{"compound": "rhombohedral PtIrTe₆", "space_group": "R3̄", "method": "hybrid DFT (HSE06)", "density of electronic states g(E) within roughly 0.2 eV on either side of the Fermi level [states/eV per atom]": 0.298}
{"compound": "PuSb", "space_group": "Fm-3m", "system": "(001) surface, 6.1 Å film", "method": "DFT (PBEsol)", "density of electronic states g(E) within roughly 0.2 eV on either side of the Fermi level [states/eV per atom]": 5.055, "spin polarization near the Fermi level [%]": 96.62, "largest atomic spin magnetic moment [Bohr magnetons]": 4.949}
{"compound": "IrSbAs", "system": "(001) film, about 9 Å thick (on the ordered crystal's own axes), with P for the outermost As", "method": "DFT (r2SCAN)", "density of electronic states g(E) within roughly 0.2 eV on either side of the Fermi level [states/eV per atom]": 0.422}
{"compound": "tetragonal Cu₂V", "space_group": "I4/mmm", "method": "MS-PBEl", "density of electronic states g(E) within roughly 0.2 eV on either side of the Fermi level [states/eV per atom]": 0.814, "mean carrier speed at the Fermi energy [10⁵ m/s]": 4.133}
{"compound": "trigonal In₂Pd₄Ti₃", "space_group": "P3̄m1", "method": "PBEsol+SOC", "density of electronic states g(E) within roughly 0.2 eV on either side of the Fermi level [states/eV per atom]": 0.851, "largest atomic spin magnetic moment [Bohr magnetons]": 0.305, "maximum magnitude of the site-projected orbital moment [Bohr magnetons]": 0.002}
{"compound": "tetragonal Al₂RhRu₂Nb", "space_group": "P4mm", "system": "(110) face, 6.5 Å film", "method": "r2SCAN+SOC", "density of electronic states g(E) within roughly 0.2 eV on either side of the Fermi level [states/eV per atom]": 0.672}
{"compound": "rhombohedral MnAgSe₂", "space_group": "R3m", "system": "(112̄0) face, 5.5 Å film", "method": "DFT (PBEsol)", "remark": "not the ground state", "density of electronic states g(E) within roughly 0.2 eV on either side of the Fermi level [states/eV per atom]": 0.390, "spin polarization near the Fermi level [%]": 45.69, "largest atomic spin magnetic moment [Bohr magnetons]": 3.886}
{"compound": "Ti4IrRh", "space_group": "P4/mmm", "system": "(101) surface, 11.6 Å film", "method": "MGGAC", "density of electronic states g(E) within roughly 0.2 eV on either side of the Fermi level [states/eV per atom]": 0.720}
{"compound": "orthorhombic NiBaSi", "space_group": "Cmce", "system": "(001) face, 11.3 Å film", "method": "BEEF-vdW", "density of electronic states g(E) within roughly 0.2 eV on either side of the Fermi level [states/eV per atom]": 0.849}
{"compound": "tetragonal PdTi₅", "space_group": "P4/mmm", "system": "(110) face, 6.1 Å film", "method": "HSE12s", "density of electronic states g(E) within roughly 0.2 eV on either side of the Fermi level [states/eV per atom]": 0.919}
{"compound": "HfTi3C2As2", "space_group": "P3m1", "system": "(11-20) surface, 8.0 Å film", "method": "DFT (r2SCAN)", "density of electronic states g(E) within roughly 0.2 eV on either side of the Fermi level [states/eV per atom]": 0.374}
{"compound": "hexagonal Zr₂SbP", "space_group": "P6₃/mmc", "method": "r2SCAN+SOC", "density of electronic states g(E) within roughly 0.2 eV on either side of the Fermi level [states/eV per atom]": 0.245}
{"compound": "PtPd", "space_group": "P-6m2", "system": "(11-20) surface, 12.2 Å film", "method": "DFT (r2SCAN)", "remark": "doubtful", "density of electronic states g(E) within roughly 0.2 eV on either side of the Fermi level [states/eV per atom]": 1.816}
{"compound": "tetragonal WTa₂C₃", "space_group": "I4/mmm", "system": "(001) face, 19.8 Å film", "method": "DFT (LDA)", "density of electronic states g(E) within roughly 0.2 eV on either side of the Fermi level [states/eV per atom]": 0.376}
{"compound": "monoclinic MnCr₅", "space_group": "C2/m", "system": "(110) face, 10.6 Å film", "method": "DFT (r2SCAN)", "density of electronic states g(E) within roughly 0.2 eV on either side of the Fermi level [states/eV per atom]": 0.967}
{"compound": "monoclinic V₂AlTiC₄", "space_group": "C2/m", "system": "(010) face, 7.4 Å film", "method": "DFT (LDA)", "density of electronic states g(E) within roughly 0.2 eV on either side of the Fermi level [states/eV per atom]": 0.416}
{"compound": "La3Rh2AgIn3", "space_group": "P-62m", "system": "(10-10) surface, 19.6 Å film", "method": "DFT (PBEsol)", "density of electronic states g(E) within roughly 0.2 eV on either side of the Fermi level [states/eV per atom]": 0.670}
{"compound": "orthorhombic AlNi₃", "space_group": "Pmmn", "system": "(100) face, 4.0 Å film", "method": "DFT (r2SCAN)", "density of electronic states g(E) within roughly 0.2 eV on either side of the Fermi level [states/eV per atom]": 1.498}
{"compound": "tetragonal Ga₃ZnCa", "space_group": "I4̄m2", "system": "(100) face, 8.3 Å film", "method": "TM", "density of electronic states g(E) within roughly 0.2 eV on either side of the Fermi level [states/eV per atom]": 0.389}
{"compound": "monoclinic Sn₂VTiS₈", "space_group": "P2/m", "system": "2D slab, 1 layer", "method": "rVV10", "density of electronic states g(E) within roughly 0.2 eV on either side of the Fermi level [states/eV per atom]": 0.331, "spin polarization near the Fermi level [%]": 63.69, "largest atomic spin magnetic moment [Bohr magnetons]": 0.632}
{"compound": "Heusler Pd₂MgSb", "system": "(110) face, 9.1 Å film", "method": "MGGAC", "remark": "doubtful", "density of electronic states g(E) within roughly 0.2 eV on either side of the Fermi level [states/eV per atom]": 0.309}
{"compound": "tetragonal Ni₂Mn", "space_group": "I4₁/amd", "system": "(001) face, 5.4 Å film", "method": "HSEsol", "density of electronic states g(E) within roughly 0.2 eV on either side of the Fermi level [states/eV per atom]": 0.263, "largest atomic spin magnetic moment [Bohr magnetons]": 4.116}
{"compound": "tetragonal YMg₅Ca₂", "space_group": "I4/mmm", "system": "(100) face, 13.3 Å film", "method": "DFT (PBEsol)", "remark": "doubtful", "density of electronic states g(E) within roughly 0.2 eV on either side of the Fermi level [states/eV per atom]": 0.749}
{"compound": "monoclinic BiCoZr₃", "space_group": "P2₁/m", "system": "(010) face, 7.9 Å film", "method": "hybrid DFT (HSE06)", "density of electronic states g(E) within roughly 0.2 eV on either side of the Fermi level [states/eV per atom]": 0.573}
{"compound": "Hf2VTe6", "space_group": "C2/m", "method": "DFT (r2SCAN)", "density of electronic states g(E) within roughly 0.2 eV on either side of the Fermi level [states/eV per atom]": 0.353, "spin polarization near the Fermi level [%]": 46.44, "largest atomic spin magnetic moment [Bohr magnetons]": 1.927}
{"compound": "rhombohedral TaZr₃S₈", "space_group": "R3̄m", "system": "2D slab, 3 layers", "method": "HSE06+D3(BJ)", "density of electronic states g(E) within roughly 0.2 eV on either side of the Fermi level [states/eV per atom]": 0.305}
{"compound": "tetragonal PdNb₄Ta₅", "space_group": "P4/mmm", "system": "(110) face, 9.3 Å film", "method": "hybrid DFT (HSE06)", "density of electronic states g(E) within roughly 0.2 eV on either side of the Fermi level [states/eV per atom]": 0.759}
{"compound": "rhombohedral Ni₆Pd", "space_group": "R3̄m", "method": "DFT (LDA)", "density of electronic states g(E) within roughly 0.2 eV on either side of the Fermi level [states/eV per atom]": 1.724, "spin polarization near the Fermi level [%]": -78.10, "largest atomic spin magnetic moment [Bohr magnetons]": 0.681}
{"compound": "tetragonal NiZnYGe₂", "space_group": "I4̄m2", "method": "DFT (LDA)", "density of electronic states g(E) within roughly 0.2 eV on either side of the Fermi level [states/eV per atom]": 0.232}
{"compound": "BaAuIn2Ge", "space_group": "I4mm", "method": "optB88-vdW", "density of electronic states g(E) within roughly 0.2 eV on either side of the Fermi level [states/eV per atom]": 0.331}
{"compound": "orthorhombic RhTa", "space_group": "Pmma", "system": "(100) face, 20.4 Å film", "method": "DFT (PBEsol)", "density of electronic states g(E) within roughly 0.2 eV on either side of the Fermi level [states/eV per atom]": 0.741}
{"compound": "FrAlGe", "space_group": "P4/nmm", "system": "(101) surface, 7.9 Å film", "method": "DFT (PBEsol)", "density of electronic states g(E) within roughly 0.2 eV on either side of the Fermi level [states/eV per atom]": 0.093}